Calculated properties

1. monoclinic Cu₂O₂Cl (P2₁/m): r2SCAN maximum atomic magnetic moment μ_max 0.48 μ_B, Js 0.00 T, magnetic energy difference ΔE = E_other − EFM (lowest-energy other order) -9 meV per magnetic atom